Computed values

In3Ga2AsSb4 (R3m, rhombohedral) (-0.75% uniaxial strain along [0001]) was studied in HISS+SOC, where its theoretical band-gap energy equals 0.2 eV.
Within HISS, Nb5Cr (Cmmm) (at 15 GPa) is found to have a theoretical band-gap energy of 0.0 eV.
YNi2 (Fd-3m) (on the lattice of CmNi2) was studied in PBEsol, where its theoretical band-gap energy equals 0.0 eV.
Within optPBE-vdW, TaMoN2 (Pmm2, orthorhombic) is found to have a theoretical band-gap energy of 0.0 eV.